Simulation summary

crystal, system, functional, remark, weight of Mn-centered 3d orbitals in the relaxed anion's excess-electron orbital [%], weight of N-centered 2p orbitals in the relaxed anion's excess-electron orbital [%], weight of C-centered 2p orbitals in the relaxed anion's excess-electron orbital [%], weight of O-centered 2p orbitals in the relaxed anion's excess-electron orbital [%], share of the attached electron's orbital in the relaxed anion not accounted for by the isolated atoms' occupied shells [%], r.m.s. radius of the attached electron's orbital in the geometry-optimised anion [angstrom]
gaseous MnCp(CO)(N2), name: carbonyl(cyclopentadienyl)(dinitrogen)manganese, ωB97M-V//ωB97X-D3(BJ), spin-contaminated, 38, 38, 15, 4, 5, 1.9